one V atom on a free-standing trigonal-prismatic (1H) MoTe2 monolayer lacking one Te atom in the upper face and the Te atom directly beneath it, at the saddle point for penetration through the sheet by r2SCAN+rVV10 → E_def of the sheet 1.44 eV
F⁻-induced Si–N bond scission in the SiBN model cluster SiF3-NHBH2 in water, 3 extra explicit H2O, [etchant] = 1 M, associative pathway by ωB97M-V/SMD//B3LYP-D4 (remark: this method missed its lab check; no saddle was found, so a constrained structure stands in for it) → G_rel of the 1st TS (forming Si–F bond, 25 °C, zero at separated reactants) 22.1 kJ mol⁻¹